r2SCAN+rVV10 with HSE06 band edges gives a NdSe(100) [Fm-3m] contact to HgCdTe2(001) [P-4m2] [zincblende (100)] (remark: this method failed a lab check: a barrier's change between two metals on one substrate; 4f levels left out) an electron barrier of -0.57 eV and a hole barrier of 1.00 eV.
r2SCAN+rVV10 predicts that Cr(100) [Im-3m] on a Sr4P2O(001) [I4/mmm] substrate (remark: this method failed a lab check: work of separation) has a work of separation of 0.90 J/m².
r2SCAN+rVV10 predicts that WSe2(0001) [P6_3/mmc] on a SrF2(110) [Fm-3m] substrate has a work of separation of 0.28 J/m², a shortest distance across of 3.18 Å and an interface dipole of 0.23 eV.
r2SCAN+rVV10 predicts that NbGe2(10-10) [P6_222] on a Ga2AsP(100) [P-4m2] [zincblende (110)] substrate has a shortest distance across of 2.36 Å and an interface dipole of -0.88 eV.